| Formula | System | Method | Remark | Shortest Mo-Ir contact [Å] | min. Mo-Mo interatomic distance, d_min [Å] | net Bader charge of the Mo solute atom [e] | Grain boundary expansion relative to the clean boundary, measured along the boundary normal [Å] |
|---|---|---|---|---|---|---|---|
| molybdenum-containing Σ = 3 (112)[11̄0] symmetrical tilt boundary in face-centred cubic Ir | substituting for Ir, 5.52 solute atoms per nm² | DFT-r2SCAN | the solute's site lies off the boundary plane | 2.63 | 2.72 | 1.06 | 0.03 |